First-principles data

According to rev-vdW-DF2, the reaction H2* + Cl* → HCl* + H* on Mo(110) precovered with 8.9 Cl per nm² (1.12 nm² cell) (remark: this method missed its lab check on clean surfaces' barriers; the layer rearranges into a higher form than its reference, and a lower one may exist; the barrier may be too high, as the path starts above the reactants' lowest state) has an Ea of the reverse step, with the products adsorbed apart as the reference of 0.67 eV.